Calculated properties

With r2SCAN with HSE06 band edges, we obtain for a Zn interstitial in ordered Cd0.2Zn0.8S (space group P3m1) (at the chemical potential limit most favorable to the defect) (remark: further charges may be stable) a formation energy with Fermi level at valence band top (charge +2) of -0.34 eV, a formation energy with Fermi level at valence band top (charge +1) of 1.23 eV and a formation energy with Fermi level at valence band top (charge 0) of 3.00 eV.
With r2SCAN+rVV10 with HSE06 band edges, we obtain for H vacancy in Be(H2PO2)2 (space group P41212) (site 8b at 0.01 0.16 0.19) a zero phonon line (electron capture at charge 0) of 3.80 eV, a relaxation energy (electron capture at charge 0) of 1.77 eV, a mean phonon energy (electron capture at charge 0) of 86 meV, a classical barrier to nonradiative capture (electron capture at charge 0) of 0.59 eV, an emission peak if radiative (electron capture at charge 0) of 2.04 eV and an emission width at 300 K (electron capture at charge 0) of 0.95 eV.